ωB97M-V/C-PCM//B3LYP-D4 run on oxidation of the Si–H bond in the SiGe cluster model Si(GeH3)(SiH3)(OH)–H by H2O2 in aqueous solution, 3 extra explicit H2O, [etchant] = 1 M, multistep oxidation pathway (remark: this method missed its lab check; in ωB97M-V/SMD it lies below a neighboring minimum, so is no barrier from that side) finished: ΔG‡(TS1) vs. separated reactants (Si–O formation + H transfer, 25 °C) = 73.3 kJ/mol